{"formula": "RbLiNb2Se4", "sg": "P-3m1", "xc": "TASK", "theoretical direct–fundamental bandgap difference (TASK) [eV]": 0.33}
{"formula": "HgZnGeS4", "sg": "I-4", "xc": "TASK", "theoretical direct–fundamental bandgap difference (TASK) [eV]": 0.00}